DFT results

According to ωB97M-V/C-PCM//B3LYP-D4, Si-C bond scission in Si(OSiH3)3-CH3 (low-k SiCOH cluster model) by aqueous F⁻ in the presence of NH4⁺ (3 further explicit waters, etchant at 1 mol/L, its parts already together, direct path with no adduct) (remark: this method missed its lab check) has a G(reactant complex) − G(separated reactants) at 25 °C of 42.9 kJ mol⁻¹, a Gibbs energy of the transition state relative to the separated reactants (Si-F forms, Si-C breaks and H transfer, 25 °C) of 193.1 kJ/mol and a Gibbs free energy of the product complex relative to the separated reactants at 25 °C of -64.4 kJ mol⁻¹.